When orthorhombic ZnZr2NiIn in Cmmm, No. 65 is calculated with WC, the N(E) within ~0.4 eV of EF is 0.652 states/eV per atom.

We ran MS2 on cobalt at the nickel position (Co_{Ni}) (4-fold site) in orthorhombic LaNi2As2 in Cmme, No. 67 (1 out of 12) and found that its N(E) within ~0.4 eV of EF is 0.437 states/eV per atom, its spin polarization ratio near the Fermi energy is -2.01 %, its total spin magnetic moment of the cell is 1.663 μB and its largest atomic spin magnetic moment is 1.411 μB.

We ran r²SCAN+D4 on a sheet of Bi4SeS5 in Pm (2 layers) (remark: doubtful) and found that its electron affinity χ is 5.1 eV.

We ran DFT-r2SCAN on orthorhombic Cu5AuSn2 in Amm2, No. 38 and found that its formation energy from the elements is 0.0 eV atom⁻¹.

We ran revTPSS on trigonal CdSnMoO6(11-20) in P312, No. 149 (5.3 Å thick) (remark: doubtful: it includes the strain energy of another functional's geometry) and found that its E_surf is 0.7 J/m2.

We ran HSE03 on aluminum at the gallium position (Al_{Ga}) in monoclinic In3GaN4 in Pm, No. 6 (1 out of 4) and found that its calculated largest energy gap near the Fermi level is 0.998 eV and its calculated ε(lowest unoccupied) − ε(highest occupied) is 0.998 eV.

When β-CuAlO2(100) (5.2 Å thick) is calculated with PBEsol+U, the VBM depth below vacuum is 5.1 eV.

When monoclinic NiPt7GeSi7 in Pm, No. 6 is calculated with DFT-r2SCAN, the volume per atom is 15 Å³ per atom.